## Mg2STe (space group P3m1, #156), +2.25% (0001) biaxial strain, out-of-plane dimension fixed
PET-OMAD-S (machine-learned potential) results
lowest optical phonon frequency at Γ (imaginary shown as negative): 61.80 1/cm

## PtNiCu2 (space group I-4m2)
PBEsol results
lowest optical phonon frequency at Γ (imaginary shown as negative): 144.0 1/cm
phonon contribution to the basal-plane electrical resistivity at 300 K: 8.880 μΩ-cm
c-axis ρe-ph at 300 K: 13.77 μΩ-cm
electron-phonon coupling constant λ: 0.101
electron mean free path (EMFP) at 300 K: 14.77 nm

## SrLa2SnO6 (space group R-3, #148)
r2SCAN results
lowest optical phonon frequency at Γ (imaginary shown as negative): 109.3 1/cm
one-third of the trace of the high-frequency dielectric tensor: 4.020
orientationally averaged refractive index in the long-wavelength limit: 2.005
optical anisotropy Δn (ne − no): -0.076

## CsRbLi2ZrSe4 (space group P2, #3)
r2SCAN results
lowest optical phonon frequency at Γ (imaginary shown as negative): 24.47 1/cm

## Nb11Os (space group Immm, #71), at 3 gigapascals
MACE-MPA-0 (machine-learned potential) results
lowest optical phonon frequency at Γ (imaginary shown as negative): 112.6 1/cm

## ZnS (space group R3m, #160)
r2SCAN results
lowest optical phonon frequency at Γ (imaginary shown as negative): 57.64 1/cm

## CuPb2As3 (space group Cc, #9), under biaxial strain of +3% in the (010) plane
PBEsol results
lowest optical phonon frequency at Γ (imaginary shown as negative): 35.90 1/cm

## Cd2MnS3 (space group P6_3mc, #186)
PBEsol results
remark: not the ground state
lowest optical phonon frequency at Γ (imaginary shown as negative): 25.33 1/cm

## YAg4In (space group F-43m, #216)
PBEsol results
lowest optical phonon frequency at Γ (imaginary shown as negative): 32.80 1/cm

## white tin (Sn)
LDA results
lowest optical phonon frequency at Γ (imaginary shown as negative): 48.14 1/cm

## BeHgCdTe3 (space group Imm2), on the lattice of BeHgZnTe3
revPBE0 results
lowest optical phonon frequency at Γ (imaginary shown as negative): 21.95 1/cm

## Cu3Ge (space group Pm-3m, #221)
HSE06 results
lowest optical phonon frequency at Γ (imaginary shown as negative): 132.3 1/cm

## A7 Sb
PET-OMAD-S (machine-learned potential) results
lowest optical phonon frequency at Γ (imaginary shown as negative): 90.51 1/cm

## Rb2YH5 (space group I4mm, #107)
HSE06 results
lowest optical phonon frequency at Γ (imaginary shown as negative): -126.3 1/cm

## Ni5Al (space group Cmmm, #65), -4.5% strain applied along the [001] axis
r2SCAN results
lowest optical phonon frequency at Γ (imaginary shown as negative): 167.8 1/cm

## ZnCd3SSe2Te (space group Cm), +1% uniaxial strain along [010]
Stillinger-Weber (force field) results
lowest optical phonon frequency at Γ (imaginary shown as negative): 66.69 1/cm